compound	space group	system	theory	result	measured
AlBAs2	-	sheet	DFT (PBEsol)	softest optical mode frequency at q = 0 (negative if unstable) -88.02 1/cm	-
beta-GaSe	-	-	PET-MAD-S 1.6+D3(BJ) (machine-learned potential)	softest optical mode frequency at q = 0 (negative if unstable) 18.51 1/cm	-
rhombohedral ScAl₂B₂N₅	R3m	-	PET-OMat-S (machine-learned potential)	softest optical mode frequency at q = 0 (negative if unstable) -25.45 1/cm	-
tetragonal CrVCN	P4/mmm	-	MACE-MPA-0 (machine-learned potential)	softest optical mode frequency at q = 0 (negative if unstable) 89.81 1/cm	-
PtS	P42/mmc	+3.6% shear strain between [110] and [001]	PET-OMAD-S (machine-learned potential)	softest optical mode frequency at q = 0 (negative if unstable) 102.0 1/cm	-
B20 CoSi	P213	-2% biaxial strain in the (001) plane	PET-MAD-S 1.6 (machine-learned potential)	softest optical mode frequency at q = 0 (negative if unstable) 197.1 1/cm	-
tetragonal ordered Mg₀.₇₅Zn₀.₂₅O	P4/mmm	-	rigid-ion Morse (force field)	softest optical mode frequency at q = 0 (negative if unstable) 145.6 1/cm	-
hexagonal diamond Si	P63/mmc	-	DFT (LDA)	softest optical mode frequency at q = 0 (negative if unstable) 94.88 1/cm	-
TiSiO4	F-43m	+1.2% shear strain between [110] and [001]	PET-MAD-S 1.6 (machine-learned potential)	softest optical mode frequency at q = 0 (negative if unstable) -42.98 1/cm	-
trigonal LiAlS₂	P3m1	(0001) in-plane biaxial strain of -3%	WC	softest optical mode frequency at q = 0 (negative if unstable) 63.92 1/cm	-
monoclinic ordered Ge₀.₅Si₀.₅O₂	P2	-	DFT (PBEsol)	softest optical mode frequency at q = 0 (negative if unstable) 62.13 1/cm; average high-frequency dielectric constant 2.816; directionally averaged long-wavelength refractive index 1.678	-
L10 TiGa	-	ε_[001] = -1.2%, uniaxial	DFT (PBEsol)	softest optical mode frequency at q = 0 (negative if unstable) 204.0 1/cm	-
trigonal Al₃NP₂	P3m1	-	r2SCAN+rVV10	softest optical mode frequency at q = 0 (negative if unstable) 98.67 1/cm	-
trigonal InGa₃Se₃S	P3m1	(0001) in-plane biaxial strain of +1%	PBE+D3(BJ)	softest optical mode frequency at q = 0 (negative if unstable) 20.30 1/cm	-
Au5HBr4	I4/mmm	-	PET-OMAD-S+D3(BJ) (machine-learned potential)	softest optical mode frequency at q = 0 (negative if unstable) -356.1 1/cm	-
cubic WO₃	Pm3̄m	ε_[001] = +1%, uniaxial	MACE-MPA-0 (machine-learned potential)	softest optical mode frequency at q = 0 (negative if unstable) -174.9 1/cm	-
cubic P₂O₃	Fd3̄m	-	rev-vdW-DF2	softest optical mode frequency at q = 0 (negative if unstable) 93.91 1/cm	-
orthorhombic ordered Cd₀.₈Zn₀.₂Te	Imm2	-	Stillinger-Weber (force field)	softest optical mode frequency at q = 0 (negative if unstable) 44.26 1/cm	-
rhombohedral ordered Ta₀.₅Nb₀.₅C	R3̄m	-	PET-OMat-S (machine-learned potential)	softest optical mode frequency at q = 0 (negative if unstable) 92.91 1/cm	-
stannite-type Cu₂ZnGeTe₄	-	ε_[001] = -1.5%, uniaxial	DFT (r2SCAN)	softest optical mode frequency at q = 0 (negative if unstable) 54.76 1/cm	-
rock-salt BaSe	Fm-3m	+3.6% uniaxial strain along [111]	DFT (r2SCAN)	softest optical mode frequency at q = 0 (negative if unstable) 101.9 1/cm; average high-frequency dielectric constant 4.732; directionally averaged long-wavelength refractive index 2.175	unstrained BaSe (cubic, Fm-3m): refractive index 2.268 (at 589 nm, 298 K); unstrained BaSe (rock-salt, Fm-3m): electronic permittivity 4.97
fluorite-type BaBr2	Fm-3m	-	DFT (PBE)	softest optical mode frequency at q = 0 (negative if unstable) 86.08 1/cm; average high-frequency dielectric constant 3.231; directionally averaged long-wavelength refractive index 1.798; refractive index difference n_e − n_o 0.000	BaBr2 (Pnma): refractive index 1.75 (single value)
InP	-	ε_[110] = -2.25%, uniaxial	Vashishta (force field)	softest optical mode frequency at q = 0 (negative if unstable) 324.3 1/cm	-
monoclinic HfSiO₄	P2	-	DFT (PBEsol)	softest optical mode frequency at q = 0 (negative if unstable) 46.97 1/cm; average high-frequency dielectric constant 2.948; directionally averaged long-wavelength refractive index 1.717	HfSiO4 (phase not stated): electronic permittivity 3.8